{"compound": "CoSnSi", "space_group": "P21/m", "method": "hybrid DFT (HSE06)", "remark": "without LO-TO splitting", "maximum zone-center phonon frequency (no LO-TO splitting) [1/cm]": 419}
{"compound": "rhombohedral Cd3Be2SSe4", "space_group": "R3m", "method": "hybrid DFT (HSE06)", "calculated band gap Eg [eV]": 1.90}
{"compound": "orthorhombic MnFe2Ga3 intermetallic", "space_group": "Cmmm", "method": "DFT-PBEsol", "E_form [eV per atom]": -0.14}
{"compound": "monoclinic potassium europium bismuth sulfide (K3EuBi2S6)", "space_group": "C2/m", "method": "MACE-MPA-0 (machine-learned potential)", "minimum optical phonon frequency ω_min at the Γ point (imaginary modes negative) [1/cm]": 39.97}
{"compound": "orthorhombic cesium rubidium silver antimonide (CsRbAgSb)", "space_group": "Ama2", "system": "(001)-plane biaxial strain: +3%", "method": "MN12-SX", "calculated band gap Eg [eV]": 1.15}
{"compound": "rhombohedral lithium lanthanum sulfide (LiLaS2)", "space_group": "R3m", "method": "PET-MAD-S 1.6 (machine-learned potential)", "minimum optical phonon frequency ω_min at the Γ point (imaginary modes negative) [1/cm]": 92.44}
{"compound": "CsCl-type iron monosilicide", "system": "(110)-plane biaxial strain: -2%", "method": "DFT (r2SCAN)", "mean atomic volume [Å^3/atom]": 9.9}
{"compound": "orthorhombic barium chloride (Ba2Cl5)", "space_group": "Ibam", "method": "AM05", "density of states within about 0.4 eV of the Fermi energy [states/eV per atom]": 0.234}
{"compound": "hexagonal Ti4InC2P", "space_group": "P-6m2", "method": "DFT (r2SCAN)", "electrical resistivity at 300 K [μΩ·cm]": 22.7}
{"compound": "monoclinic NbWCN", "space_group": "Pm", "method": "DFT (r2SCAN)", "remark": "doubtful", "λe-ph": 0.108, "mean free path of electrons at 300 K [nm]": 25.84}
{"compound": "tetragonal Ni2AuGa intermetallic", "space_group": "P4/mmm", "system": "(001)-plane biaxial strain: +2.4%", "method": "WC", "mean atomic volume [Å^3/atom]": 13.2}
{"compound": "monoclinic NbOClBr2", "space_group": "C2", "method": "HSE06+D3(BJ)", "remark": "without LO-TO splitting", "maximum zone-center phonon frequency (no LO-TO splitting) [1/cm]": 697}